DFT results

AuScSi (P-6m2)
functional: r2SCAN
formation energy per atom: -0.80 eV atom⁻¹